compound  case  method  remark  forward barrier [eV]  reverse barrier [eV]  reaction energy (final less initial state) [eV]
a C dangling bond (backed by three Si) near the interface of SiO2 on the polar faces of 4H-SiC (model 3)  0.8 Å into the 4H-SiC from interface 2, the C face, (000-1), of 4H-SiC against SiO2, total charge +1, reaction: C-H + H on an anion → bare C + H2  HISS  one path at one site in one model; an end point may not be fully relaxed; the same calculation in HSE06 missed its lab check  2.63  0.15  2.49